Calculated properties

| crystal | space group | system | functional | remark | E_f [eV/atom] | experimental value |
|---|---|---|---|---|---|---|
| Ti₃Nb₃Al₂C₄ | P3̄m1 | - | optB86b-vdW | doubtful: it includes the strain energy of another functional's geometry | -0.72 | - |
| Nb3W3Al2 | Pmm2 | - | rSCAN | doubtful: it includes the strain energy of another functional's geometry | -0.14 | - |
| FeNi₂ | Cmcm | - | PBE | - | -0.07 | - |
| AgMg₃ | P6₃/mmc | - | PBEsol | - | -0.12 | - |
| RuCu | P-6m2 | - | rSCAN | - | 0.33 | - |
| Al₆P₅As | P3m1 | - | MACE-MPA-0 (machine-learned potential) | - | -0.61 | - |
| Pb2TiSnO6 | Pmm2 | - | PBE | - | -1.85 | - |
| ordered Ga₀.₅Al₀.₅P | Cm | - | revPBE+D3 | doubtful: it includes the strain energy of another functional's geometry | -0.56 | - |
| GePb₃C₆ | Cm | - | PBE | - | 0.90 | - |
| Ba4Y2ScAlSe10 | Cm | - | r2SCAN | - | -2.12 | - |
| Sr2ZrRuO6 | I4/m | - | PBEsol | doubtful: it includes the strain energy of another functional's geometry | -2.74 | - |
| CdInAlS₄ | - | two-dimensional (2D) nanosheet | SevenNet-0 (machine-learned potential) | - | -0.70 | - |
| CdSnMg₂O₄ | Imm2 | - | PBEsol | - | -1.69 | - |
| TiMoSe₄ | Imma | - | PBE+rVV10L | - | -0.71 | - |
| Tl4C3 | R-3m | - | PET-MAD-S 1.6 (machine-learned potential) | - | 1.49 | - |
| In6P5As | Cm | - | PET-OMAD-S (machine-learned potential) | - | -0.20 | - |
| Mg₃Pb₅S₇Se | R3m | - | PET-MAD-S 1.6 (machine-learned potential) | - | -1.01 | - |
| ordered Hf₀.₂₅Zr₀.₇₅O₂ | Immm | - | PBE | - | -3.45 | - |
| GaVGe₂ | R3m | - | PBEsol | - | 0.14 | - |
| InS | Pm-3m | - | PET-MAD-S 1.6 (machine-learned potential) | - | -0.24 | InS (Pnnm): formation enthalpy -138.1 kJ/mol (298.15 K) |
| In2Ga3Sb5 | R3m | - | r2SCAN | doubtful: it includes the strain energy of another functional's geometry | -0.21 | - |
| ordered HgSe₀.₈Te₀.₂ | I4̄m2 | - | PET-MAD-S 1.6 (machine-learned potential) | - | -0.24 | - |
| W₂MoO₉ | Cmmm | - | LAK | doubtful: it includes the strain energy of another functional's geometry | -2.24 | - |
| Cu₂AsCl | P3m1 | - | PBEsol | - | -0.09 | - |